Simulation summary

According to PBEsol, a (110) film of YZrZn2 (about 7 Å thick (on the ordered crystal's own axes), with Dy for the outermost Y) has a work function of 3.5 eV. According to SG4, AgLaF4 in P4/mmm, No. 123 (remark: doubtful: it includes the strain energy of another functional's geometry) has an E_f of -2.9 eV per atom. At the LDA level, Nb2Zr2C3(001) in C2/m, No. 12 (16.0 Å film) (remark: doubtful: it includes the strain energy of another functional's geometry) shows a specific surface energy of 2.7 J m-2. At the r2SCAN level, Ba4Si3GeN8 in P-4, No. 81 shows a hole effective mass m_h* harmonically averaged over directions of 0.867 m_e and an optical transition energy (median) of 7.302 eV. According to r2SCAN, a Sr_{La} center in Ru2La3 in R-3c, No. 167 (1 in 18) has an a of 7.313 angstrom, a c-axis lattice parameter of 18.72 angstrom, a mean distance between the dopant and its 4 nearest neighbours of 3.221 angstrom and a ΔV/V (per-atom volumes) of 1.097 %. At the HSE06+D3 level, an isolated sheet of Ga8Te3Se5 in Cm, No. 8 (2 layers) shows a cleaving energy of 0.2 J m-2. At the vdW-DF-cx level, a V_{S}⁰ center in H3SBr in R3m, No. 160 (35-atom cell, from the pure elements) (remark: doubtful: the cell isn't fully relaxed) shows a formation energy E_f of 1.6 eV. According to rMS-RPBEl, a V_{Hf}⁰ center (site 3 of 3) in Al2NbHf3C2 in P3m1, No. 156 (32-atom cell) has a DOS within ~0.4 eV of E_F of 0.490 states/eV per atom. According to PBEsol, Si substituting for As (next to 4 Al) in GaAl3N2As2 in P3m1 (1 in 8) has a DOS within ~0.4 eV of E_F of 0.166 states/eV per atom. At the r2SCAN level, a Mo_{V} center in Pd6VTa in P4/mmm, No. 123 (1 in 4) (remark: doubtful: the average over energy may be far from the value at the Fermi level itself, and can even change the other way) shows a spin polarisation near the Fermi level of 74.35 %. According to HSE06, a neutral Cu-on-Se antisite (site 1 of 3) in Ba2ThCu2Se5 in C2/m (30-atom cell, from the pure elements) (remark: doubtful: it includes the strain energy of another functional's geometry) has a formation energy E_f of 4.3 eV. At the r2SCAN level, a Mn_{Rh} center in RhKTe2 in R3m, No. 160 (1 in 7) shows a ΔE_sub of 0.1 eV.